Calculated properties

Formula & Space group & System & Theory & Remark & Result \\
\hline
zinc-blende GaAs & F-43m & interstitial Ir, charge +2, spin 1/2, about Cs symmetry, nucleus: As with 4 Ga at 2.45 to 2.46 Å, 6.16 Å from the atom with the most spin, mean of 2 alike & DD-PBE0 on HSE06 geometries & the isotropic part lacks core polarization & isotropic hyperfine coupling to arsenic-75 40.6 MHz; ⁷⁵As anisotropic HFCC (A∥ − A$_{iso}$)/2 6.21 MHz \\
a single Bi adatom on bare AlN(10-10) & - & - & r2SCAN+rVV10 & - & nearest-neighbour distance to N at the saddle point for the most facile hop 2.59 Å; Δz from the clean surface's topmost atom, at the saddle point of the hop with the lowest activation energy 2.03 Å; Bader partial charge at the lowest-barrier hop's transition state -0.08 e; absolute Hirshfeld spin moment of the adatom at the saddle point of the easiest hop 0.44 μB \\
Al$_{4}$Sb$_{3}$As & P$\bar{4}$3m, #215 & phosphorus-for-aluminum substitution (PAl), ordered alloy & HSE06 & - & emission FWHM at 300 K for electron capture in charge state +1 0.24 eV \\
the reaction H2* → 2 H* on Rh(111) precovered with 4.0 CHC per nm² & - & 1.01 nm² cell & RPBE//rev-vdW-DF2 & not checked against measurements; the surface itself rearranges; an adsorbed state may be short-lived & Δ$_{r}$E for separately adsorbed species -0.81 eV \\
cassiterite (SnO$_{2}$) & - & niobium-for-tin substitution next to an indium-for-tin substitution (NbSn–InSn), charge +1, spin 1/2, about Cs symmetry, nucleus: Sn with 6 O at 2.06 to 2.08 Å, 3.7 Å from the atom with the most spin & DD-PBE0 on HSE06 geometries & - & spin-up minus spin-down electron count in the atom's Voronoi cell 0.000 electrons \\
monoclinic HfO$_{2}$ & - & zirconium-for-hafnium substitution next to a titanium-for-hafnium substitution (ZrHf–TiHf), charge -1, spin 1/2, about C1 symmetry, nucleus: O with 2 Hf at 2.03 to 2.04 Å and 1 Ti at 2.06 Å, 2.06 Å from the atom with the most spin & PBEsol on HSE06 geometries & - & a$_{iso}$(¹⁷O) 2.43 MHz; ¹⁷O anisotropic HFCC A$_{aniso}$ (A∥ = A$_{iso}$ + 2A_aniso) -0.99 MHz; ¹⁷O C$_{Q}$ 0.47 MHz; spin-up minus spin-down electron count in the atom's Voronoi cell -0.001 electrons \\
reaction Ru(CH3)Cp(CO)2(g) + 23/4 NH3(g) → Ru(s) + 23/4 HCN(g) + 2 CO(g) + 37/4 H2(g) + 1/4 CH4(g) & - & - & RPBE//rev-vdW-DF2 & this method missed its lab check, putting depositions too far uphill & electronic reaction energy ΔE$_{r}$ 12.60 eV; Gibbs free energy of reaction at 200 °C and 1 bar partial pressure of each gas 3.63 eV; Gibbs free energy of reaction at 300 °C and 1 bar partial pressure of each gas 2.23 eV; Gibbs free energy of reaction at 400 °C and 1 bar partial pressure of each gas 0.81 eV \\
amorphous indium zinc oxide with an atomic In:Zn ratio of 5:1 & - & O atom (neighbours In at 2.06 Å (which has 6 O), In at 2.07 Å (6 O), In at 2.20 Å (6 O)), quenched sample no. 3, free of defects & HSE06 ΔSCF on r2SCAN geometries & not checked against measurements; a learned potential made the glass & O 1s core-level shift (CLS) from the mean O binding energy in the pristine film -0.50 eV \\